Simulation summary

the reaction cyclo[CCCCHCH]* → CCHCHCC* on Ru(10-15) by optB88-vdW//rev-vdW-DF2 (remark: the same calculation in rev-vdW-DF2 missed its lab check) -> transition-state energy relative to the adsorbed reactant 0.18 eV
gaseous W(OH)3, name: trihydroxotungsten by B2GP-PLYP-D3(BJ)//ωB97X-D3(BJ) (remark: not checked against measurements; spin-contaminated) -> anion VDE 0.98 eV
aluminum interstitial in amorphous HfO2, charge state +1, EF at midgap, averaged over the lowest-energy site of each cell by r2SCAN+rVV10 on r2SCAN geometries (remark: not checked against measurements; a learned potential made the glass; charge or spin leaves the guest in some cells; the glass settled further in some cells) -> E_sol (ref. bulk Al) -1.16 eV, E_sol (ref. free Al atom) -4.90 eV
amorphous oxide with a metal composition of In:Ga:Zn = 2:1:3, O atom (bonded to 2 Ga and 1 Zn; 3.89 Å from the defect) at an O vacancy holding two H (charge +2; as one H on metal and a hydroxyl; the missing O was bonded to 1 In and 3 Zn; nearest metals Zn at 1.7 Å, Zn at 2.2 Å, Zn at 2.2 Å, In at 2.5 Å and Zn at 3.0 Å) by DFT-r2SCAN (remark: such values missed their lab check; a learned potential made the glass) -> ¹⁷O NMR quadrupolar coupling parameter C_Q 4.76 MHz, EFG tensor asymmetry 0.46
In2O3 (amorphous), H atom (neighbours In at 1.74 Å (which has 4 O); nearest O at 2.66 and 2.75 Å) at an O vacancy holding two H (charge 0; as two H on metals; the missing O was bonded to 4 In; nearest metals In at 2.1 Å, In at 2.4 Å, In at 2.7 Å, In at 2.8 Å and In at 3.5 Å) by LAK on r2SCAN geometries (remark: such values missed their lab check, which had only other elements; a learned potential made the glass; includes a lasting rearrangement of the glass) -> ²H quadrupole coupling constant C_Q 0.055 MHz, EFG tensor asymmetry 0.26
the gas-phase abstraction SiCl(CH3)3 + SiH3 → Si(CH3)3 + SiH3Cl by ωB97M-V//ωB97X-D3(BJ) -> Eckart κ(T) for the highest transition state at T = 100 °C 1, Eckart κ(T) for the highest transition state at T = 200 °C 1, Eckart κ(T) for the highest transition state at T = 300 °C 1, Eckart κ(T) for the highest transition state at T = 400 °C 1
pristine amorphous Al2O3, full inhibitor layer of (dimethylamino)trimethylsilane (bound by SiMe3(NMe2) → SiC4H12N* + CH3*), 1.11 nm² periodic slab, molecular surface concentration 0.9 nm⁻² by r2SCAN+rVV10 (remark: one more molecule would fit; one patch of a glass that a learned potential made) -> θ_vdW 0.50, maximum gap diameter, d_max 5.5 Å, mean height of the topmost atoms of the molecules above the surface 4.0 Å
(NH2 + H)/AlN(10-10) at full coverage (one NH2 atop each surface Al, one H atop each surface N), band of the bend of NH bonded to three Al (the highest in wavenumber of 3 such; one mode per cell) at the reacting site after the step N-H* + HfCl4 → N-HfCl3* + HCl, simulation cell of 0.9 nm² by rev-vdW-DF2 (remark: not checked against measurements; the product may have lower forms) -> infrared intensity per cell for polarization perpendicular to the surface 0.1 km/mol
the reaction SiHCl2* → SiHCl* + Cl* on Co/Si-terminated CoSi(100) by RPBE//rev-vdW-DF2 (remark: not checked against measurements) -> reaction energy relative to isolated adsorbed species, without coadsorbate interactions 0.15 eV
gas-phase reaction VCl3(OSiMe3) → VCl3 + OSiMe3 by PBE0-D3(BJ) (remark: not checked against measurements) -> DH_298 (bond dissociation enthalpy) 375.9 kJ mol⁻¹, entropy change of the reaction at 298 K and 1 bar 179 J/(mol K)
a-Si3N4 slab terminated by NH2 (4.3 nm⁻²) and NH (4.3 nm⁻²), reaction N-H* + SiMe3(OMe) → N-SiMe3* + MeOH (SiMe3(OMe) = methoxytrimethylsilane), 1.16 nm² supercell, gas pressure 10 Pa by transition-state theory on HSE06-D3(BJ)//r2SCAN+rVV10 (remark: r2SCAN+rVV10 missed its lab check on sticking probabilities; a higher saddle may lie on the way; its edge-sharing tetrahedra may be unusually reactive; one patch of a glass that a learned potential made; the slab has a lower form) -> log10 of the net turnover frequency in s⁻¹ at 150 °C, neglecting competing reactions -10.0, log10 of the net turnover frequency in s⁻¹ at 250 °C, neglecting competing reactions -8.7, log10 of the net turnover frequency in s⁻¹ at 350 °C, neglecting competing reactions -7.7, log10 of the net turnover frequency in s⁻¹ at 450 °C, neglecting competing reactions -7.0
amorphous oxide with a metal composition of In:Ga:Zn = 3:1:2, Zn atom (bonded to 4 O; 3.67 Å from the defect) at interstitial H (charge -1; as a hydroxyl; nearest metals Zn at 2.4 Å, Zn at 2.4 Å, Zn at 2.5 Å, In at 2.8 Å and In at 2.9 Å) by DFT-r2SCAN (remark: such values missed their lab check; a learned potential made the glass; metals trap two of the electrons, and in HSE06 such forms are almost never as stable as charge +1; the sign means little, as η is near 1) -> ⁶⁷Zn NMR quadrupolar coupling parameter C_Q -9.0 MHz, EFG tensor asymmetry 0.94